First-principles data

Task: estimate the HSE06 on r²SCAN geometries result for a Ga atom (bonded to 4 O; 3.41 Å from the defect) at an O vacancy holding one H (charge -1; as H on metal; the missing O was bonded to 2 In and 1 Ga; nearest metals Ga at 1.5 Å, In at 1.8 Å, In at 2.3 Å, Zn at 3.1 Å and Zn at 3.2 Å) in a-InGaZnO₄ (cooling rate 3 K/ps) (remark: such values missed their lab check; a learned potential made the glass; it may ionize in a larger cell; metals trap two of the electrons, and in HSE06 such forms are almost never as stable as charge +1).
Answer: quadrupole coupling C_Q of ⁷¹Ga -17.5 MHz